Simulation summary

When lanthanum tritelluride [Cmcm] is calculated with r2SCAN + SOC (remark: The undoped crystal's own electrons and holes change the coefficient by 10 μV/K or more up to 10²¹ per cm³ at 300 K, up to 10²¹ at 600 K and up to 10²¹ at 900 K, and the second set's often at heavier doping and lower temperature too. Those values, of which some even have their sign reversed, hang on the overlap, and on giving electrons and holes the same relaxation time. r2SCAN can close a real gap. HSE06 gives these bands no gap), the Seebeck coefficient S$_c$ of the undoped material at 600 K is -4 μV/K and the Seebeck coefficient S$_c$ of the undoped material at 900 K is -6 μV/K.
When ScInSe$_2$ [R$\bar{3}$m] is calculated with r2SCAN + SOC (remark: The undoped crystal's own electrons and holes change the coefficient by 10 μV/K or more up to 10¹⁹ per cm³ at 600 K and up to 10¹⁹ at 900 K, and the second set's often at heavier doping and lower temperature too. Those values hang on the gap, and on giving electrons and holes the same relaxation time. r2SCAN usually makes a gap too narrow. HSE06 gives these bands a gap of 0.45 eV), the Seebeck tensor component S$_{aa}$ at 300 K without doping is 4 μV/K.
When Ca$_2$Ga$_2$Se$_2$S$_3$ [P$\bar{3}$m1] is calculated with HSE06 + SOC, the Seebeck tensor component S$_{aa}$ at 900 K without doping is -798 μV/K and the Seebeck coefficient S$_c$ of the undoped material at 900 K is -965 μV/K.
When ScInS3 [Cmc21] is calculated with r2SCAN + SOC, the Seebeck tensor component S$_{aa}$ at 900 K without doping is -154 μV/K, the b-axis Seebeck coefficient α$_b$ (undoped, T = 900 K) is 1124 μV/K and the Seebeck coefficient S$_c$ of the undoped material at 900 K is -320 μV/K.
When Ba2BiInS5 [Cmc21] is calculated with r2SCAN + SOC, the b-axis Seebeck coefficient α$_b$ (undoped, T = 900 K) is -32 μV/K.
When Tl$_3$SbS$_4$ [P$\bar{1}$] is calculated with HSE06 + SOC, the Seebeck coefficient α at 900 K without doping is -430 μV/K.
When TlHgAsS$_3$ [Cmce] is calculated with HSE06 + SOC, the Seebeck coefficient α at 900 K without doping is -576 μV/K.
When orthorhombic ruthenium sesquisilicide is calculated with r2SCAN + SOC (remark: The undoped crystal's own electrons and holes change the coefficient by 10 μV/K or more up to 10¹⁸ per cm³ at 900 K, and the second set's often at heavier doping and lower temperature too. Those values hang on the gap, and on giving electrons and holes the same relaxation time. HSE06 gives these bands a gap of 1.08 eV), the Seebeck tensor component S$_{aa}$ at 300 K without doping is 876 μV/K and the b-axis Seebeck coefficient α$_b$ (undoped, T = 300 K) is 1020 μV/K.
When Ba$_2$RhTeO$_6$ [R$\bar{3}$m] is calculated with HSE06 + SOC, the Seebeck coefficient S$_c$ of the undoped material at 900 K is -179 μV/K.
We ran HSE06 + SOC on Pd$_2$As [Cmc2$_1$] and found that its Seebeck coefficient S$_c$ of the undoped material at 300 K is -7 μV/K, its Seebeck coefficient S$_c$ of the undoped material at 600 K is -7 μV/K and its Seebeck coefficient S$_c$ of the undoped material at 900 K is -3 μV/K.
When potassium arsenide [P6$_3$/mmc] is calculated with r2SCAN + SOC (remark: The undoped crystal's own electrons and holes change the coefficient by 10 μV/K or more up to 10¹⁹ per cm³ at 600 K and up to 10²⁰ at 900 K, and the second set's often at heavier doping and lower temperature too. Those values, of which some even have their sign reversed, hang on the gap, and on giving electrons and holes the same relaxation time. r2SCAN usually makes a gap too narrow. HSE06 gives these bands a gap of 0.71 eV; The holes are so heavy that they may hop rather than move in bands, which the calculation assumes), the Seebeck tensor component S$_{aa}$ at 300 K without doping is -749 μV/K and the Seebeck coefficient S$_c$ of the undoped material at 300 K is -756 μV/K.
We ran HSE06 + SOC on In$_2$Se$_5$ [Cc] and found that its undoped thermopower at 900 K with ∇T along the direction of best electrical conduction is -979 μV/K, its intrinsic thermopower along the second most conductive direction at 900 K is -446 μV/K and its S (undoped, third-best conducting axis, 900 K) is -750 μV/K.
When ordered WSe$_{1.5}$S$_{0.5}$ [P$\bar{6}$m2] is calculated with r2SCAN + SOC (remark: The undoped crystal's own electrons and holes change the coefficient by 10 μV/K or more up to 10¹⁸ per cm³ at 600 K and up to 10¹⁹ at 900 K, and the second set's often at heavier doping and lower temperature too. Those values, of which some even have their sign reversed, hang on the gap, and on giving electrons and holes the same relaxation time. r2SCAN usually makes a gap too narrow. HSE06 gives these bands a gap of 0.77 eV), the Seebeck coefficient S$_c$ of the undoped material at 300 K is 1096 μV/K, the Seebeck coefficient S$_c$ of the undoped material at 600 K is 698 μV/K and the Seebeck coefficient S$_c$ of the undoped material at 900 K is 552 μV/K.
We ran r2SCAN + SOC on ZrGeTeSe3 [Cmc21] (remark: The undoped crystal's own electrons and holes change the coefficient by 10 μV/K or more up to 10¹⁸ per cm³ at 600 K and up to 10¹⁹ at 900 K, and the second set's often at heavier doping and lower temperature too. Those values hang on the gap, and on giving electrons and holes the same relaxation time. r2SCAN usually makes a gap too narrow. HSE06 gives these bands a gap of 0.86 eV) and found that its Seebeck coefficient α at 300 K without doping is 13 μV/K and its Seebeck coefficient α at 900 K without doping is 8 μV/K.
We ran HSE06 + SOC on strontium zirconium selenide [Pnma] and found that its Seebeck tensor component S$_{aa}$ at 300 K without doping is 640 μV/K and its b-axis Seebeck coefficient α$_b$ (undoped, T = 300 K) is -206 μV/K.
We ran r2SCAN + SOC on BaAl$_2$P$_2$ [P2$_1$/c] (remark: The undoped crystal's own electrons and holes change the coefficient by 10 μV/K or more up to 10¹⁸ per cm³ at 900 K, and the second set's often at heavier doping and lower temperature too. Those values hang on the gap, and on giving electrons and holes the same relaxation time. r2SCAN usually makes a gap too narrow. HSE06 gives these bands a gap of 1.56 eV) and found that its undoped thermopower at 600 K with ∇T along the direction of best electrical conduction is 10 μV/K and its undoped thermopower at 900 K with ∇T along the direction of best electrical conduction is 12 μV/K.